DFT results

compound	symmetry	system	functional	remark	result
HfO2	Pca21	N on O's site next to Sr on Hf's site, in its lowest form at each charge	DFT-r2SCAN	not checked against measurements	lowest principal value of the elastic dipole tensor for q = +1, E_F = E_VBM (positive = expansive) 18.1 eV; elastic dipole tensor, middle principal component, q = +1, E_F at VBM, positive if the defect expands the lattice 25.3 eV; highest principal component of the elastic dipole tensor, P_max (charge state +1, Fermi level at the valence band maximum, positive for expansion of the host) 35.1 eV
ZrSiO4	I41/amd	Al on Si's site next to a vacancy of O, in its lowest form at each charge	DFT-r2SCAN	not checked against measurements	lowest principal value of the elastic dipole tensor for q = +1, E_F = E_VBM (positive = expansive) -2.2 eV; elastic dipole tensor, middle principal component, q = +1, E_F at VBM, positive if the defect expands the lattice 3.0 eV; highest principal component of the elastic dipole tensor, P_max (charge state +1, Fermi level at the valence band maximum, positive for expansion of the host) 13.6 eV
4H-silicon carbide	P63mc	defect pair of a boron substitutional on silicon and an aluminum substitutional on silicon, minimum-energy configuration at every charge state	DFT-HSE06	the pair may not be bound; not checked against measurements	lowest principal value of the elastic dipole tensor for q = -2, E_F = E_VBM (positive = expansive) -6.4 eV; elastic dipole tensor, middle principal component, q = -2, E_F at VBM, positive if the defect expands the lattice -5.4 eV; highest principal component of the elastic dipole tensor, P_max (charge state -2, Fermi level at the valence band maximum, positive for expansion of the host) 2.1 eV
zinc-blende gallium arsenide	F-43m	defect pair of a gallium monovacancy and a silicon substitutional on arsenic, minimum-energy configuration at every charge state	DD-r2SCAN	-	lowest principal value of the elastic dipole tensor for q = -2, E_F = E_VBM (positive = expansive) -13.8 eV; elastic dipole tensor, middle principal component, q = -2, E_F at VBM, positive if the defect expands the lattice -2.4 eV; highest principal component of the elastic dipole tensor, P_max (charge state -2, Fermi level at the valence band maximum, positive for expansion of the host) -2.4 eV
sapphire (alumina)	-	defect pair of a magnesium substitutional on aluminum and a lanthanum substitutional on aluminum, minimum-energy configuration at every charge state	DFT-r2SCAN	the supercell may bias an open shell's anisotropy; not checked against measurements	lowest principal elastic dipole moment at charge 0 (positive sign: defect expands the lattice) 24.2 eV; intermediate eigenvalue of the elastic dipole tensor in charge state 0 (positive for lattice expansion) 36.8 eV; largest eigenvalue of the defect force-dipole tensor at charge 0 (positive when the defect expands the lattice) 41.7 eV
zinc-blende indium phosphide	F-43m	defect pair of a phosphorus-on-indium antisite defect and a carbon substitutional on phosphorus, minimum-energy configuration at every charge state	DD-r2SCAN	-	lowest principal value of the elastic dipole tensor for q = -1, E_F = E_VBM (positive = expansive) -12.2 eV; elastic dipole tensor, middle principal component, q = -1, E_F at VBM, positive if the defect expands the lattice -11.6 eV; highest principal component of the elastic dipole tensor, P_max (charge state -1, Fermi level at the valence band maximum, positive for expansion of the host) -11.6 eV
w-aluminum nitride	-	defect pair of a zinc substitutional on aluminum and a calcium substitutional on aluminum, minimum-energy configuration at every charge state	DD-r2SCAN	not checked against measurements	lowest principal elastic dipole moment at charge 0 (positive sign: defect expands the lattice) 16.8 eV; intermediate eigenvalue of the elastic dipole tensor in charge state 0 (positive for lattice expansion) 24.0 eV; largest eigenvalue of the defect force-dipole tensor at charge 0 (positive when the defect expands the lattice) 24.4 eV
sinoite (disilicon dinitride oxide)	-	scandium substitutional on silicon, minimum-energy configuration at every charge state	DFT-r2SCAN	not checked against measurements	lowest principal value of the elastic dipole tensor for q = -1, E_F = E_VBM (positive = expansive) 7.6 eV; elastic dipole tensor, middle principal component, q = -1, E_F at VBM, positive if the defect expands the lattice 14.4 eV; highest principal component of the elastic dipole tensor, P_max (charge state -1, Fermi level at the valence band maximum, positive for expansion of the host) 18.8 eV